Computed values

1. fluorite-type calcium difluoride, Nᵢ diffusion, q=+1, unpaired electrons: 2: r2SCAN barrier to long-range migration in three dimensions 0.65 eV
2. ZrSiO4, Cl migration by the interstitial mechanism, zircon-type, charge +1: HSE06 (remark: this method missed its lab check) migration barrier along [0 0 1] 0.21 eV